Compound & System & Method & Remark & Result \\
\hline
t-Hf0.5Zr0.5O2 (101) slab in vacuum (P42/nmc, 6 cation layers) & indexed on a 3.6 × 3.6 × 5.2 Å cell, Hf and Zr in alternate planes, bare, doped with 1 Ge for Hf per 45 Å² cell, dopants in the outermost cation layer & r2SCAN+rVV10 & not checked against measurements & mean change on doping in the bond vectors of cation layer 1, counted from the face near the dopants 0.33 angstrom; mean change on doping in the bond vectors of cation layer 2, counted from the face near the dopants 0.18 angstrom; mean change on doping in the bond vectors of cation layer 3, counted from the face near the dopants 0.05 angstrom; mean change on doping in the bond vectors of cation layer 4, counted from the face near the dopants 0.02 angstrom; mean change on doping in the bond vectors of cation layer 5, counted from the face near the dopants 0.01 angstrom; mean change on doping in the bond vectors of cation layer 6, counted from the face near the dopants 0.01 angstrom \\
t-ZrO2 (101) slab in vacuum (P42/nmc, 6 cation layers) & indexed on a 3.6 × 3.6 × 5.2 Å cell, with 2 H2O taken up on each face, doped with 2 Al for Zr and 1 O vacancy per 45 Å² cell, dopants in the outermost cation layer & r2SCAN+rVV10 & not checked against measurements; includes a lasting rearrangement of the host & mean change on doping in the bond vectors of cation layer 1, counted from the face near the dopants 0.87 angstrom; mean change on doping in the bond vectors of cation layer 2, counted from the face near the dopants 0.22 angstrom; mean change on doping in the bond vectors of cation layer 3, counted from the face near the dopants 0.06 angstrom; mean change on doping in the bond vectors of cation layer 4, counted from the face near the dopants 0.02 angstrom; mean change on doping in the bond vectors of cation layer 5, counted from the face near the dopants 0.01 angstrom; mean change on doping in the bond vectors of cation layer 6, counted from the face near the dopants 0.01 angstrom \\
m-HfO2 (-111) slab in vacuum (P21/c, 6 cation layers) & 2 H2O per face per 44 Å² cell, 2 La_Hf and 1 O vacancy, dopants in the central layers & r2SCAN+rVV10 & not checked against measurements & average bond-vector distortion on doping, cation layer 1 from the surface, two-face average 0.06 angstrom; average bond-vector distortion on doping, cation layer 2 from the surface, two-face average 0.11 angstrom; average bond-vector distortion on doping, cation layer 3 from the surface, two-face average 0.43 angstrom \\
a free-standing (0001) film of 7 cation layers cut from wurtzite (P63mc) ZnO & 2×2 cell, with 2 × (OH⁻ added on the positive face and H⁺ added on the negative face), doped with 1 Ca for Zn per 36 Å² cell, dopants in the middle layers & r2SCAN+rVV10 & not checked against measurements & mean Δ bond vector, doped vs undoped, cation layer 1 from the positive end of the polarization 0.02 angstrom; mean Δ bond vector, doped vs undoped, cation layer 2 from the positive end of the polarization 0.04 angstrom; mean Δ bond vector, doped vs undoped, cation layer 3 from the positive end of the polarization 0.09 angstrom; mean Δ bond vector, doped vs undoped, cation layer 4 from the positive end of the polarization 0.12 angstrom; mean Δ bond vector, doped vs undoped, cation layer 5 from the positive end of the polarization 0.05 angstrom; mean Δ bond vector, doped vs undoped, cation layer 6 from the positive end of the polarization 0.02 angstrom \\
m-HfO2 (-111) slab in vacuum (P21/c, 6 cation layers) & 2×1 cell, bare, 2 Al_Hf + 1 V_O per 87 Å² cell, dopants in the second cation layer & r2SCAN+rVV10 & not checked against measurements & mean change on doping in the bond vectors of cation layer 1, counted from the face near the dopants 0.20 angstrom; mean change on doping in the bond vectors of cation layer 2, counted from the face near the dopants 0.28 angstrom; mean change on doping in the bond vectors of cation layer 3, counted from the face near the dopants 0.08 angstrom; mean change on doping in the bond vectors of cation layer 4, counted from the face near the dopants 0.02 angstrom; mean change on doping in the bond vectors of cation layer 5, counted from the face near the dopants 0.01 angstrom; mean change on doping in the bond vectors of cation layer 6, counted from the face near the dopants 0.00 angstrom \\
freestanding anatase (I41/amd) TiO2 (101) slab with 6 cation layers & 2×1 cell, bare, doped with 1 N for O and 1 F for O per 39 Å² cell, dopants in the middle layers & r2SCAN+rVV10 & not checked against measurements & average bond-vector distortion on doping, cation layer 1 from the surface, two-face average 0.01 angstrom; average bond-vector distortion on doping, cation layer 2 from the surface, two-face average 0.02 angstrom; average bond-vector distortion on doping, cation layer 3 from the surface, two-face average 0.08 angstrom \\
freestanding ZrO2 membrane with (100) faces and 6 cation layers, derived from the polar oIII polymorph (Pca2_1) & 1×2 surface cell, polar axis c, bare, 1 Zn on the Zr sublattice and 1 O vacancy per 51 Å² cell, defects in the middle layers & r2SCAN+rVV10 & not checked against measurements; the doped film is only metastable & average bond-vector distortion on doping, cation layer 1 from the surface, two-face average 0.16 angstrom; average bond-vector distortion on doping, cation layer 2 from the surface, two-face average 0.21 angstrom; average bond-vector distortion on doping, cation layer 3 from the surface, two-face average 0.23 angstrom \\